Calculations on a (100)-oriented AuGaMg2Se4 surface in I-42m (5.9 Å thick layer) with PET-OMat-S (machine-learned potential) yield a surface energy per unit area of 0.43 J/m2.